At the r²SCAN level, a dilute P solute in Ti5Al2C3 (space group R-3m) shows a heat of solution of P on C's site of -0.91 eV, a heat of solution of P on C's site at saturation of 1.81 eV and a change of volume by one atom of P on C's site of 9.7 Å³. At the r²SCAN level, the (110) face of orthorhombic BaNi<sub>2</sub>Al<sub>3</sub> (space group Cmcm) (no spin) shows a surface energy of 0.98 J/m2. At the r²SCAN level, the (001) surface of Sr2SnO4 (space group Pbam) shows a surface energy of 0.99 J/m2. According to the study of adsorption in HSE06 (starting from r2SCAN's structures), the (14-50) face of rhombohedral La<sub>3</sub>Au<sub>4</sub> (space group R-3) has an adsorption energy of O by HSE06 of -2.204 eV. At the r²SCAN level, the (001) face of monoclinic CuAlP<sub>2</sub>S<sub>6</sub> (space group P2<sub>1</sub>/c) shows a surface energy of 0.04 J/m2. At the r²SCAN level, the (151) face of orthorhombic HfNbB<sub>3</sub> (space group Cmcm) shows a work function of 3.89 eV. According to GGA-PBEsol, hexagonal Ti<sub>3</sub>V<sub>2</sub>Si<sub>3</sub> (space group P6<sub>3</sub>/mcm) has a formation energy of -0.81 eV/atom. According to DD-RSH-CAM with spin-orbit coupling, monoclinic ordered CdGeAs<sub>0.5</sub>P<sub>1.5</sub> (space group C2) has a theoretical band gap of 1.37 eV. According to r²SCAN, monoclinic Hg<sub>5</sub>In<sub>2</sub>S<sub>8</sub> (space group C2) has a shear modulus of 15 GPa and a Young's modulus of 39 GPa. At the r2SCAN+rVV10 level, cubic ordered Ge<sub>0.25</sub>Si<sub>0.75</sub>Te (space group Pm-3m) shows a shear modulus of 46 GPa and a Young's modulus of 107 GPa. At the r²SCAN level, fluorite-type RaF<sub>2</sub> shows a bulk modulus of 55 GPa. At the r2SCAN+rVV10 level, the (100) face of monoclinic InSbS (space group C2/m) shows a surface energy of 0.16 J/m2. At the r²SCAN level, a neutral vacant nickel site in rhombohedral HfNi<sub>6</sub>Si<sub>4</sub> (space group R-3m) shows a change of the net moment by a vacancy of -0.96 μB. At the r2SCAN+rVV10 level, the (10-14) face of rhombohedral KZrS<sub>2</sub> (space group R-3m) shows a surface energy of 0.49 J/m2. According to r2SCAN+DMFT at 600 K with a fixed double counting, paramagnetic, hexagonal YCo<sub>3</sub>Ni<sub>2</sub> (space group P6/mmm) (double counting: fixed, kelvin: 600) has a paramagnet's gap by DMFT of 0.0 eV. According to r²SCAN, Cs2AgBiCl6 double perovskite (space group Fm-3m) has a density-of-states mass of the electrons of 1.00 mₑ, a density-of-states mass of the holes of 1.19 mₑ, a mean hole mass in r2SCAN of 0.46 mₑ, an electrons' least distance to the next band, among the states near their edge of 1.70 eV, an electron mass in the lightest direction of 0.40 mₑ and an electron mass in the heaviest direction of 0.40 mₑ. At the r²SCAN level, orthorhombic Ni<sub>2</sub>Pt<sub>5</sub>Si (space group Pbam) shows a magnetic moment of 0.00 μB/atom. At the r2SCAN+rVV10 level, Ca3Pd4Bi8 (space group Pbam) shows a density of 9.55 g/cm³, an energy above competing phases of -15 meV/atom, a cohesive energy of 3.55 eV/atom and a states at Fermi level of 0.37 per eV per atom. According to DD-RSH-CAM with spin-orbit coupling, tetragonal InAsS<sub>4</sub> (space group I-4) has a theoretical band gap of 3.76 eV. According to r²SCAN, cubic Ti<sub>3</sub>SbH (space group Pm-3m) has a formation energy of -0.52 eV/atom. At the r²SCAN level, the (011) face of weberite-type Sm<sub>3</sub>TaO<sub>7</sub> (space group Cmcm) (remark: 4f levels left out) shows an ionization potential of 5.91 eV. At the RPBE level, the (210) surface of MnNiAs (space group Pnma) shows an adsorption energy of H by RPBE of -0.42 eV, an adsorption energy of O by RPBE of 0.48 eV and an adsorption energy of H less that of O by RPBE of -0.91 eV. At the HSE06 level, triclinic Sn<sub>5</sub>O<sub>2</sub>(PO<sub>4</sub>)<sub>2</sub> (space group P-1) shows a theoretical band gap of 3.54 eV. At the HSE06 level, tetragonal ordered Mg<sub>0.2</sub>Hg<sub>0.8</sub>Te (space group I-4m2) shows a theoretical least direct gap of 0.43 eV and a theoretical band gap with spin-orbit coupling of 0.14 eV. At the r²SCAN level, hexagonal CrTa<sub>3</sub>Se<sub>6</sub> (space group P6<sub>3</sub>22) shows a bulk modulus of 72 GPa. At the r²SCAN level, orthorhombic Cs<sub>2</sub>HfO<sub>3</sub> (space group Cmc2<sub>1</sub>) shows a magnetic moment of 0.00 μB/atom. According to r²SCAN, a neutral vacant iron site in orthorhombic U<sub>3</sub>Fe<sub>2</sub>Ge<sub>7</sub> (space group Cmmm) has a change of the net moment by a vacancy of 1.19 μB. According to r2SCAN+D4, orthorhombic ordered SiTe<sub>0.5</sub>S<sub>0.5</sub> (space group Pmc2<sub>1</sub>) has a density of 3.96 g/cm³, an energy above competing phases of 434 meV/atom and a states at Fermi level of 0.13 per eV per atom. At the r²SCAN level, Hf2CuAl3 (space group R-3m) shows a volume of 16.4 Å³/atom. At the RPBE against the same mixture relaxed again level, monoclinic ordered Hf<sub>0.5</sub>Zr<sub>2.5</sub>C<sub>2</sub> (space group C2/m) (compare: mixture) shows an energy in RPBE above the mixture of its competing phases of 60 meV per atom. According to DD-RSH-CAM with spin-orbit coupling, Sr3Ga2O6 (space group I4/mmm) has a theoretical band gap of 4.33 eV. At the r²SCAN level, the (103) surface of Ce2InO2 (space group I4/mmm) shows an adsorption energy of whole CH4 in r2SCAN of -0.17 eV.